Simulation summary

## p(2×2)-O/Ir(111) (0.25 ML, fcc hollow), surface Ir atom (bonded to 9 Ir, and to C and Co of the adsorbate; 1.1 Å below the adsorbate-free surface's top heavy atom) beside reacted Co(CO)3(NO) (split into C2CoNO3 (on Ir) and CO (on Ir and O)), coverage 0.98 per nm²
r2SCAN+rVV10 results
remark: other products may be lower
shortest bond length Ir-Ir: 2.65 Å
longest bond length Ir-Ir: 2.82 Å
bond length Ir-C (to the adsorbate): 2.05 Å
bond length Ir-Co (to the adsorbate): 2.84 Å